Simulation summary

With HSE06 + SOC, we obtain for hole carriers in orthorhombic InVO4 a highest power factor over relaxation time (300 K) of 17 ×10¹⁰ W/(m K² s), a highest power factor over relaxation time (600 K) of 40 ×10¹⁰ W/(m K² s) and a highest power factor over relaxation time (900 K) of 50 ×10¹⁰ W/(m K² s).